transition-state theory on r2SCAN+rVV10 predicts that butanethiol adsorbed on a-SiO<sub>2</sub> with 4.1 F/nm² (A = 1.45 nm² per cell) (remark: not checked against measurements; one patch of a glass that a learned potential made; the slab has a lower form) has an Arrhenius activation energy of molecular desorption at 250 °C of 0.54 eV, a log10 of the pre-exponential factor for molecular desorption in s⁻¹ at 250 °C of 17.0, a log10 of the molecular desorption rate constant in s⁻¹ at 150 °C of 10.6, a log10 of the molecular desorption rate constant in s⁻¹ at 250 °C of 11.8 and a log10 of the molecular desorption rate constant in s⁻¹ at 350 °C of 12.7.
transition-state theory on r2SCAN+rVV10 gives aniline adsorbed on amorphous Al2O3 with 7.2 OH per nm² (1.11 nm² cell) (remark: not checked against measurements; one patch of a glass that a learned potential made; the slab has a lower form) an Arrhenius activation energy of molecular desorption at 250 °C of 1.31 eV, a log10 of the pre-exponential factor for molecular desorption in s⁻¹ at 250 °C of 18.0, a log10 of the molecular desorption rate constant in s⁻¹ at 150 °C of 2.4, a log10 of the molecular desorption rate constant in s⁻¹ at 250 °C of 5.4, a log10 of the molecular desorption rate constant in s⁻¹ at 350 °C of 7.4 and a log10 of the molecular desorption rate constant in s⁻¹ at 450 °C of 8.9.